First-principles data

formula & space group & case & lab value & method & remark & result \\
\hline
LaRu$_2$Zn$_2$C & P4/mmm & - & - & r2SCAN+SOC & - & volume 15.8 Å³/atom \\
Ti$_3$S$_3$Se$_2$Te & R3 & pressure: 1 GPa & - & r2SCAN+D3(BJ) & - & volume 20.9 Å³/atom \\
Ni$_2$PdSn & P6$_3$/mmc & - & - & PET-OMat-S (machine-learned potential) & - & volume 14.8 Å³/atom \\
Al$_2$Ge$_2$O$_7$ & C2/m & - & - & HSE06 & - & calculated band gap 5.78 eV \\
CsNaMoCl$_6$ & P312 & - & - & r²SCAN & - & net moment 0.22 μB/atom \\
white tin (elemental tin) & - & - & a = 5.832, c = 3.181 Å (β (white tin, tetragonal), 298 K), density 7.31 g/cm³ (white tin (tetragonal)) & r²SCAN & - & lattice constant a 5.859 Å; lattice constant c 3.214 Å; density 7.146 g/cm³; mean distance to the nearest neighbour 3.038 Å; shortest distance from Sn to its first shell of neighbours 3.038 Å; longest distance from Sn to its first shell of neighbours 3.214 Å \\
MgCdS2 & R3m & -0.5% uniaxial strain along [0001] & - & evGW0@r2SCAN & - & calculated band gap 3.49 eV \\
Y$_2$ZnIn & P4/mmm & -2.4% [001] uniaxial strain & - & PBEsol & - & density of states within about 0.2 eV of the Fermi level 0.718 states/eV per atom; mean Fermi velocity 3.025 10⁵ m/s; energy relative to the unstrained cell 2.066 meV/atom; uniaxial stress, positive in tension -1.369 GPa \\
LiGeP & P3m1 & - & - & PET-OMat-S+D3(BJ) (machine-learned potential) & - & shear modulus (Hill average) 23.37 GPa; Young's modulus (Hill average) 59.66 GPa; elastic constant C11 115.3 GPa; elastic constant C12 30.38 GPa; elastic constant C13 20.29 GPa; elastic constant C33 55.51 GPa \\
YMoO$_3$ & Pnma & - & - & PBEsol+DMFT & not the ground state & largest lasting moment of a d shell in the paramagnet 2.642 μB; largest instantaneous moment of a d shell 2.839 μB \\
Sr$_2$OsO$_6$ & P$\bar{3}$ & - & - & PBEsol & doubtful & hole mass (harmonic mean over directions) 1.863 m_e \\
Ta$_2$V$_2$WMo & P4mm & - & - & vdW-DF3-opt2 & - & volume 15.5 Å³/atom \\